When Fe12SiGe3 (Pm-3m) is calculated with PBEsol, the energy of mixing from Fe3Ge and Fe3Si in the Fm-3m structure is 1.278 meV/atom.